Calculated properties

Ru (10-11) grain boundary with C at interstitial site 1 and substitutional S at the tight site | LDA (SIESTA, unrelaxed, basis: double-ζ polarised, transmission mesh ang: 100) | area-specific resistance (ASR) 0.7447 fΩ m²